DFT results

A slab model of the (111) surface of NNi6Zn2 (ca. 12 Å thick, in the ordered crystal's own setting, outermost Ni sites occupied by Cu) was studied in r2SCAN, where its calculated bandgap equals 0.00 eV. Within BEEF-vdW, a neutral Ga vacancy (site 2 of 4) in Ga9Sc2Ti [P4/mmm] (24 atoms per supercell) is found to have an electronic DOS in a window of about ±0.4 eV centered on the Fermi energy of 0.398 states/eV per atom. The (010) surface of ordered MoSi0.5Ge1.5 [Cm] (9.8 Å thick film) was studied in MACE-MPA-0 (machine-learned potential), where its surface energy equals 1.93 J m-2. Within PBEsol, Chevrel-phase Mo6S8Sr is found to have a formation energy per atom of -0.99 eV atom⁻¹. The (100) surface of Au3KSn3 [Pmmn] (4.7 Å thick film) was studied in PET-OMAD-S (machine-learned potential), where its surface energy equals 0.44 J m-2. The (110) surface of Ga7Al3 [C2/m] (11.5 Å film) was studied in PBEsol, where its surface energy equals 0.72 J m-2. Zr5TaZn4 [P4/mmm] was studied in r2SCAN, where its volume per atom equals 18.9 Å³ per atom. P incorporated on the Ge sublattice (site 1 of 8) in Ge8Si3Sn [P3m1] (1 of 32 replaced) was studied in r2SCAN, where its a equals 4.013 Å, its cell parameter along the c axis equals 19.79 Å, its ⟨d⟩ from the doped site to its 4 NNs equals 2.416 Å and its volume change per atom equals -0.163 %. A neutral Ru vacancy (next to 4 Al, 1 Nb and 3 Ti) in Al3NbRu6Ti2 [C2/m] (24-atom simulation cell, with respect to the elemental phases) was studied in r2SCAN, where its formation energy E_f equals 2.59 eV. Within HSE06, a neutral N vacancy in CHf2N [R3m] (28-atom simulation cell, with respect to the elemental phases) (remark: doubtful: it includes the strain energy of another functional's geometry) is found to have a formation energy E_f of 4.28 eV. Within SevenNet-0 (machine-learned potential), Co3Fe2MnNi4 [Pmm2] is found to have a formation energy per atom of 0.01 eV atom⁻¹. Within r2SCAN, the (100) surface of Al4Si [I4/m] (12.5 Å thick film) is found to have a surface energy of 1.05 J m-2.